{"compound": "Mo6PtAl", "space_group": "Pm-3", "method": "GGA-PBEsol", "a-axis length [Å]": 4.943, "crystallographic density Dx [g/cc]": 10.97, "mean nearest-neighbor separation [Å]": 2.514, "shortest Al–neighbor distance in the first coordination shell [Å]": 2.754, "longest center-to-vertex distance in the Al coordination polyhedron [Å]": 2.754}
{"compound": "trigonal AgCu2Sb", "space_group": "P3m1", "method": "GGA-PBE", "a-axis length [Å]": 4.349, "c [Å]": 12.94, "crystallographic density Dx [g/cc]": 8.382, "mean nearest-neighbor separation [Å]": 2.631, "shortest Ag–neighbor distance in the first coordination shell [Å]": 2.533, "longest center-to-vertex distance in the Ag coordination polyhedron [Å]": 3.273}
{"compound": "rock-salt calcium telluride", "system": "at a pressure of 0.5 GPa", "method": "GGA-PBE", "a-axis length [Å]": 6.365, "crystallographic density Dx [g/cc]": 4.318, "mean nearest-neighbor separation [Å]": 3.183, "avg. NN distance at the Te site (6 neighbors) [Å]": 3.183, "observed": "CaTe (B1, Fm-3m) at ambient pressure: density = 4.33 g/cm³; CaTe (NaCl type, Fm-3m) at ambient pressure: a = 6.36 Å"}
{"compound": "monoclinic CO4Si", "space_group": "P2", "system": "biaxially strained by +4.5% in the (001) plane", "method": "GGA-PBEsol", "a-axis length [Å]": 5.174, "cell parameter along the b axis [Å]": 4.575, "c [Å]": 7.748, "crystallographic density Dx [g/cc]": 2.828, "mean nearest-neighbor separation [Å]": 1.449, "shortest Si–neighbor distance in the first coordination shell [Å]": 1.611}
{"compound": "In3SbP2", "space_group": "I-4m2", "system": "-1% biaxial strain in the (110) plane", "method": "GGA-PBE", "a-axis length [Å]": 4.398, "c [Å]": 18.21, "crystallographic density Dx [g/cc]": 4.979, "mean nearest-neighbor separation [Å]": 2.643, "shortest P–neighbor distance in the first coordination shell [Å]": 2.610, "longest center-to-vertex distance in the P coordination polyhedron [Å]": 2.613}
{"compound": "monoclinic B2CoFe2Mn", "space_group": "Cm", "method": "GGA-PBEsol", "a-axis length [Å]": 6.987, "cell parameter along the b axis [Å]": 4.121, "c [Å]": 4.985, "crystallographic density Dx [g/cc]": 8.014, "mean nearest-neighbor separation [Å]": 2.106, "lattice parameter β (conventional cell) [degrees]": 134.5}
{"compound": "trigonal Mo3N4V", "space_group": "P-3m1", "method": "r2SCAN meta-GGA", "a-axis length [Å]": 2.835, "c [Å]": 11.15, "crystallographic density Dx [g/cc]": 8.446, "mean nearest-neighbor separation [Å]": 2.135, "shortest V–neighbor distance in the first coordination shell [Å]": 2.104, "longest center-to-vertex distance in the V coordination polyhedron [Å]": 2.104}
{"compound": "orthorhombic Al4CuTi", "space_group": "Cmme", "method": "GGA-PBEsol", "a-axis length [Å]": 4.831, "cell parameter along the b axis [Å]": 8.298, "c [Å]": 9.499, "crystallographic density Dx [g/cc]": 3.826, "mean nearest-neighbor separation [Å]": 2.528}